## ordered NaZnAs0.5P0.5 (No. 115)
hybrid DFT (HSE06) results
heat of formation: -0.3 eV per atom

## W3Al intermetallic (No. 123)
DFT-PBEsol results
heat of formation: 0.1 eV per atom

## Li3Sn intermetallic (No. 225)
DFT (LDA) results
heat of formation: -0.4 eV per atom

## orthorhombic CaZrO3
DFT-PBEsol results
heat of formation: -3.4 eV per atom
experiment: formation enthalpy -1766.9 kJ/mol, or -3.6625 eV/atom (perovskite, 298.15 K)

## Ta2FeIr3 intermetallic (No. 65)
TM results
remark: doubtful: it includes the strain energy of another functional's geometry
heat of formation: -0.5 eV per atom

## RuIrO4 (ruthenium iridium oxide) (No. 31)
SCAN results
remark: doubtful: it includes the strain energy of another functional's geometry
heat of formation: -1.1 eV per atom

## Ni2Co5Cu intermetallic (No. 65)
MS-B86bl results
remark: doubtful: it includes the strain energy of another functional's geometry
heat of formation: 0.0 eV per atom

## SnS (tin sulfide) (No. 194)
DFT (r2SCAN) results
heat of formation: -0.3 eV per atom
experiment: SnS (Pnma): formation enthalpy -100 kJ/mol (298 K)